r²SCAN run on Hf4P3N2 [P63/mmc] finished: E_f = -1.56 eV/atom
r²SCAN run on Sm2Ni2I [P63/mmc, hexagonal] finished: E_f = -0.74 eV/atom
r²SCAN+rVV10 run on K3Cu3P2 [R-3m, rhombohedral] finished: E_f = -0.40 eV/atom
r²SCAN run on CsHf3TiN5 [P21/m, monoclinic] finished: E_f = -1.60 eV/atom
r²SCAN run on K2PbOTe [P-1, triclinic] finished: E_f = -1.17 eV/atom
r²SCAN run on RaLu2Se4 [Pnma, orthorhombic] finished: E_f = -2.19 eV/atom
r²SCAN run on Zr2TiN3 [I4/mmm, tetragonal] finished: E_f = -1.89 eV/atom
r²SCAN run on CaMn2Ga2C [P4/mmm, tetragonal] finished: E_f = -0.27 eV/atom